diamond-cubic Ge, substitutional Fe (Fe_Ge), at the measured lattice, charge -2, spin 2, about D2d symmetry
functional: r²SCAN on HSE06 geometries
spin population summed over all Fe atoms: 3.34 electrons
spin population summed over all Ge atoms: 0.66 electrons

zincblende SiGe (space group F-43m, no. 216), Fe substitutional on Si (Fe_Si), ordered alloy, charge state -2, spin S = 2, near-Td
functional: PBEsol on HSE06 geometries
remark: a mean over unlike nuclei or directions
spin population summed over all Fe atoms: 3.23 electrons
spin population summed over all Ge atoms: 0.45 electrons
spin population summed over all Si atoms: 0.32 electrons